Simulation summary

## Sn substituting for Si near the interface of SiO2 on Si3N4, layer: amorphous SiO2, distance from interface 2: 1.2 Å, bonded atoms: 1 N + 3 O
HISS results
remark: one site in one model; the same calculation in HSE06 missed its lab check
effective U for charge state -1: 0.30 eV

## Mg substituting for Ga near the a-Al2O3/a-InGaZnO4 interface, 0.2 Å from interface 2 in a-InGaZnO4, coordinated by 5 O
TASK results
remark: one site in one model; involves a charge at which the stack's own anions bond to each other; the same calculation in HSE06 missed its lab check
effective U for charge state 0: -0.04 eV

## C vacancy near the interface of nitridated SiO2 with the polar faces of 4H-SiC, 0.8 Å into the 4H-SiC from interface 2, the C face, (000-1), of 4H-SiC against nitrided SiO2, at a site bonded to 1 O + 3 Si
HISS results
remark: one site in one model; the same calculation in HSE06 missed its lab check
effective U for charge state 0: 2.72 eV
effective U for charge state -1: 0.16 eV

## interstitial H in the near-interface region of the SiO2/GaN(1-100) system, within amorphous SiO2, 2.9 Å off interface 2, attached to 1 O in charge state q = +1, to 2 Ga in charge state q = -1
TASK results
remark: one site in one model; its depth differs with its charge; the same calculation in HSE06 missed its lab check
effective U for charge state 0: -2.07 eV